DFT results

Titanium substituting for germanium (TiGe) in GeAs2Te4 in R-3m, #166 (1 in 4) was studied in DFT-LDA, where its net spin magnetic moment per cell equals 0.005 Bohr magnetons and its maximum local spin moment equals 0.005 Bohr magnetons.
Within GAM, Sr3Sn2GeF18 in R32, #155 is found to have an electron effective mass of 0.74 m0.
Within HSE06 hybrid DFT, boron substituting for gallium (BGa) in tetragonal AgGaS2 (1 in 8) is found to have a substitution energy E_sub of 1.50 eV.
Within PET-OMAD-S+D3(BJ) (machine-learned potential), TiSn4S8Se2 in C2/m, #12 is found to have an E_form of -0.68 eV atom⁻¹.
a (11-20)-oriented TlCdAsBr6 surface in P312, #149 (6.9 Å film) was studied in DFT-LDA, where its VBM depth below vacuum equals 6.97 eV.
A (0001) film of NbCo3 (about 14 Å thick, with Rh for the outermost Co) was studied in DFT (PBEsol), where its near-Fermi-level density of states (DOS, window half-width ≈ 0.2 eV) equals 1.187 states/eV per atom.
a (010)-oriented RbBr2Cl surface in Cm, #8 (10.2 Å film) was studied in mTASK, where its VBM depth below vacuum equals 6.74 eV.
Within MACE-MPA-0 (machine-learned potential), carbon substituting for nitrogen (CN) (next to 3 Hf, 1 Sc and 2 Zr) in ScHf2ZrN4 in P2/m, #10 (1 in 16) is found to have a substitution energy E_sub of 1.48 eV.
Within DFT-LDA, a 2D form of GeSiS3 in P21/c, #14 (1 layer) is found to have a computed minimum vertical band gap of 2.375 eV.
Mg2HfPb in P4/mmm, #123 was studied in r2SCAN meta-GGA, where its lattice parameter a equals 4.395 Å, its unit-cell parameter c equals 4.497 Å, its crystallographic density D_x equals 8.303 g/cm³, its mean distance to the closest neighbouring atom equals 3.107 Å and its average distance from Hf to its 12 nearest neighbors equals 3.132 Å.
The (100) surface of ZrGaSe in P4/nmm (9.1 Å film) was studied in r2SCAN+rVV10 (remark: doubtful: it includes the strain energy of another functional's geometry), where its E_surf equals 1.65 J/m2.
a (110)-oriented MgTiAu4 surface in P4/mmm, #123 (9.6 Å film) was studied in r2SCAN+SOC (remark: doubtful: it includes the strain energy of another functional's geometry), where its E_surf equals 1.12 J/m2.